Computed values

crystal & space group & case & functional & remark & ⁶⁹Ga A-tensor eigenvalue of least magnitude [MHz] & intermediate-magnitude principal value of the ⁶⁹Ga hyperfine tensor [MHz] & largest-magnitude principal value of the ⁶⁹Ga hyperfine tensor [MHz] \\
\hline
monoclinic gallium sesquioxide & - & rhenium-for-gallium substitution, charge +2, spin 1, on the Ga site with 6 O at a mean 2.00 Å, about C1 symmetry, nucleus: Ga with 6 O at 1.90 to 2.19 Å, 3.18 Å from the atom with the most spin & hybrid DFT (HSE06) & the isotropic part lacks core polarization & 43.1 & 43.3 & 48.2 \\
wurtzite GaN & P63mc & Mg on Ga's site next to Mg on Ga's site, charge -1, spin 1/2, about Cs symmetry, nucleus: Ga with 4 N at 1.93 to 1.96 Å, 4.96 Å from the atom with the most spin, mean of 2 alike & hybrid DFT (HSE06) & the isotropic part lacks core polarization & -4.33 & -8.61 & -8.70 \\